GGA-PBEsol predicts that CoF2 (cobalt fluoride) [P42/mnm, tetragonal] (on the lattice of MnF2) (remark: without LO-TO splitting) has a highest phonon wavenumber at q = 0 (without LO–TO splitting) of 390 cm-1.

Stillinger-Weber (force field) predicts that CdHgZnTe3 [Imm2, orthorhombic] (remark: without LO-TO splitting) has a highest phonon wavenumber at q = 0 (without LO–TO splitting) of 258 cm-1.